r2SCAN+rVV10 gives a surface O atom (bonded to Si, and to Al of the adsorbate; 0.3 Å below the adsorbate-free surface's top heavy atom) beside the adsorbed product of the step O-AlMe2* + H → O-AlMe* + CH4 (earlier: AlMe3 monomer binds at O-H and loses Me as CH4) on (101) surface of α-cristobalite SiO2 with a single-silanol density of 4.9 nm⁻² (coverage 0.61 per nm²) (remark: the product may have lower forms) an O–Si bond length of 1.59 Å and a r(O_surf–Al_ads) of 1.75 Å.